Computed values

According to MACE-MPA-0 (machine-learned potential), Ba2HfBiO6 in P-1 (remark: doubtful) has a G_Hill of 54.44 GPa, an E_Hill of 143.1 GPa, a Poisson's ratio from the Hill-averaged bulk and shear moduli of 0.314, a longitudinal sound velocity vl (polycrystalline) of 5.054 km/s, a transverse elastic wave velocity in the polycrystal of 2.632 km/s and a Debye temperature derived from elastic moduli of 347.8 K.